First-principles data

r²SCAN gives Fe on Mg's site in MgZn3Se4 in P-43m (an ordered alloy) a nearest-neighbour Fe–Se distance, charge state +1 of 2.43 Å, a Fe displacement from the ideal lattice site, charge state +1 of 0.00 Å, a nearest-neighbour Fe–Se distance, charge state 0 of 2.48 Å, a Fe displacement from the ideal lattice site, charge state 0 of 0.00 Å, a nearest-neighbour Fe–Se distance, charge state -1 of 2.44 Å and a Fe displacement from the ideal lattice site, charge state -1 of 0.00 Å.

HSE gives Fe interstitial inside the layer of free-standing monolayer 1T-PtSe2 (remark: such sites, shapes and spins missed their lab check) a nearest-neighbour Fe–Se distance in charge state -1 of 2.46 Å and a Bader charge of Fe for the defect in charge state -1 of 1.01 e.